First-principles data

Compound & Space group & System & Theory & Remark & Result \\
\hline
an adlayer of NH3 on Si-terminated PtSi(011) (axes b < a < c) & - & 1.58 nm² cell & rev-vdW-DF2 & - & work function (5.1 per nm²) 2.07 eV; mean Bader charge per adsorbate (5.1 per nm²) -0.16 e \\
gas-phase reaction Si(NCO)4 + NH3 → Si(NCO)3(NH2) + HNCO & - & - & ωB97M(2)//PBE0-D3(BJ) & not checked against measurements; the barrier from the reactants' complex may be much higher & activation enthalpy at 298 K (one step, from separated reactants) 95.2 kJ/mol \\
CHNHC(ads) on Ru(10$\bar{1}$1) & - & - & rev-vdW-DF2 & - & shortest bond from adsorbate C to surface Ru 2.07 Å; shortest bond from adsorbate N to surface Ru 2.24 Å; longest C-N bond length within the adsorbate 1.46 Å; N-H bond length within the adsorbate 1.03 Å; C-H bond length within the adsorbate 1.10 Å \\
model SiOCH: methylated a-SiO$_2$, 2.8 Si-CH$_3$ nm⁻², 1.4 OH nm⁻² & - & (ethylcyclopentadienyl)(pyrrolyl)ruthenium adsorbed on a full inhibitor layer of bis(dimethylamino)dimethylsilane (bound by SiMe2(NMe2)2 + H* → SiC4H12N* + C2H7N; 0.7 per nm²), 1.45 nm² cell & r²SCAN+rVV10 & one patch of a glass that a learned potential made; the slab may have a lower form & shortest distance from the molecule's H to the surface's O 2.33 Å; height of the precursor's Ru above the undisturbed layer's top heavy atom 0.2 Å; net Bader charge of the adsorbed molecule 0.00 e \\
periodic bulk crystal of CuCl$_2$ & C2/m & etch reaction CuCl2(s) + 2 C2H6(g) → Cu(C2H5)2(g) + 2 HCl(g) & rev-vdW-DF2//r²SCAN+rVV10 & only r2SCAN+rVV10 has a lab check's verdict & overall reaction energy per atom removed 4.38 eV \\
the gas-phase reaction [ZnCl(OMe)]2 → 2 ZnCl(OMe) & - & - & a collision-limit estimate on ωB97M-V//PBE0-D3(BJ) & not checked against measurements & log10 of an upper bound on the high-pressure rate constant in s⁻¹ (200 °C) -2.2; log10 of an upper bound on the high-pressure rate constant in s⁻¹ (300 °C) 1.5; log10 of an upper bound on the high-pressure rate constant in s⁻¹ (400 °C) 4.1 \\
gaseous Ru(CO)4(NCMe)⁺ & - & doublet, cation of: (acetonitrile)tetracarbonylruthenium & ωB97X-D3(BJ) & - & largest C-Ru-N angle 169 degrees \\
amorphous In-Ga-Zn oxide (In:Ga:Zn = 2:1:1) & - & O atom (bonded to 1 Ga and 2 Zn; 2.68 Å from the defect) at interstitial H (charge -1; as a hydroxyl; nearest metals In at 2.6 Å, In at 2.7 Å, Zn at 2.8 Å, Ga at 2.8 Å and Zn at 3.2 Å) & LAK on r²SCAN geometries & such values missed their lab check; a learned potential made the glass; it may ionize in a larger cell; metals trap two of the electrons, and in HSE06 such forms are almost never as stable as charge +1 & quadrupole coupling C_Q of ¹⁷O 5.25 MHz \\
c-Si & - & arsenic–zinc complex ($\mathrm{As_{Si}}$–$\mathrm{Zn_{Si}}$), charge +1, spin 1, about C3v symmetry, nucleus: Si with 4 Si at 2.35 to 2.37 Å, 3.86 Å from the atom with the most spin, mean of 6 alike & HSE06 & the ground state is unsure; probably depends on the cell's size; the isotropic part lacks core polarization & principal ²⁹Si hyperfine value (smallest in size) 1.54 MHz; principal ²⁹Si hyperfine value (middle in size) 2.25 MHz; principal ²⁹Si hyperfine value (largest in size) -4.96 MHz \\
fluorinated wz-ZnO(10$\bar{1}$0) (11.9 F/nm²) with adsorbed Cl$_2$ & - & coverage 0.75 per nm², intact & r²SCAN+rVV10 & the surface is metastable, as it has a lower form & deformation energy of the surface 0.09 eV; deformation energy of the adsorbate 0.00 eV; interaction energy of the deformed adsorbate and surface -0.54 eV; nonlocal dispersion term of the adsorption energy -0.24 eV; zero-point energy change on adsorption 0.03 eV; highest harmonic wavenumber of the adsorbate 530 cm-1 \\
dissociative electron attachment to gas-phase ZrF(OH)$_3$ forming OH⁻ and ZrF(OH)$_2$ & - & - & PBE0-D3(BJ)//ωB97X-D3(BJ) & not checked against measurements & thermochemical threshold energy at 0 K 3.70 eV \\
gaseous BH2(NCO) & - & name: (isocyanato)borane & binary-encounter-Bethe (BEB) theory on Hartree-Fock orbitals with an ωB97M-V threshold & not checked against measurements & peak total electron-impact ionization cross section 6.42 Å²; electron energy at the peak of the ionization cross section 86 eV \\
amorphous 1:3:6 indium-gallium-zinc oxide & - & Ga atom (bonded to 4 O; 2.83 Å from the defect) at an O vacancy holding one H (charge +1; as H on metal; the missing O was bonded to 1 Ga and 3 Zn; nearest metals Zn at 1.8 Å, Zn at 1.9 Å, Zn at 2.3 Å, Ga at 2.8 Å and Zn at 3.3 Å) & r2SCAN & not checked against measurements; a learned potential made the glass; without the cell's charged background, about 0.2 eV higher per unit of positive charge; with the core hole its sign may differ & initial-state Ga 1s binding-energy shift (relative to its element's mean in the defect-free film) 0.45 eV; initial-state Ga 1s binding-energy shift (relative to the same atom without the defect) 0.56 eV \\
pair of neutral Se and Ag atoms in vacuum & - & lowest electronic state found, spin-unrestricted & scalar-relativistic ωB97M-V & unlike r2SCAN's & net number of unpaired spins (0.35 Å apart) 3 \\
GeHCl⁺ + F + 2e⁻ channel in electron ionization of gaseous GeHFCl & - & - & B2GP-PLYP-D3(BJ)//ωB97X-D3(BJ) & not checked against measurements & thermochemical threshold energy at 0 K 13.14 eV \\
SiO2 on Si0.75Ge0.25(001) strained to Si & - & Si atom (bonded to 1 O at 1.62 Å, 1 F at 2.02 Å, 1 Si at 2.27 Å and 1 Ge at 2.37 Å; bonded to the added F; 0.4 Å into the amorphous SiO2 from the interface) at an O vacancy with added F (charge +1; 1.8 Å into the amorphous SiO2 from the interface) in a stack & HSE06 ΔSCF & atoms' shifts narrowly missed their lab check; one small model of the interface; the alloy is an ordered stand-in; the frozen core made Si's shifts 12% too large in test molecules; includes this model's interface dipole & core-level Si 2p binding-energy shift (relative to the mean line inside the Si0.75Ge0.25 without the defect) 2.65 eV \\